Simulation summary

According to r²SCAN+rVV10 shifted to the HSE06 gap, C<sub>16</sub>H<sub>18</sub>N<sub>2</sub>O (P-1, no. 2) has a long-wavelength refractive index of 1.73, an ε<sub>inf</sub> of 2.98, a refractive index at 589 nm of 1.77, a Δn (long-wavelength limit) of 0.235, a birefringence (λ = 589 nm) of 0.268 and a V-number of 23.